Simulation summary

Co2IrPd2Si5 (P4mm), at 9 GPa; DFT (PBEsol); change in volume: -3.814 %
Sr2ZrNbO6 (P4/mmm), pressure: 16 GPa; r2SCAN meta-GGA; change in volume: -7.420 %
NbW3S8 (P-6m2), at 1.5 GPa; PBE+D3(BJ); change in volume: -2.500 %
SnCdTe2 (P-6m2), pressure: 6 GPa; rev-vdW-DF2; change in volume: -26.82 %
Sn5Ge11 (P3m1), at 1 GPa; r2SCAN meta-GGA; change in volume: -1.631 %